## tetragonal DyGa<sub>5</sub>Ni (P4/mmm, tetragonal)
r2SCAN meta-GGA results
enthalpy of formation: -0.49 eV per atom

## SmCuP2 (I4/mmm)
r2SCAN meta-GGA results
enthalpy of formation: -0.98 eV per atom

## Cu3NbTe2Se2 (Cmm2)
HSE06+D3 results
enthalpy of formation: -0.41 eV per atom

## orthorhombic Au<sub>2</sub>Ba<sub>3</sub>Cu (Pnma, orthorhombic)
r2SCAN+rVV10 results
enthalpy of formation: -0.50 eV per atom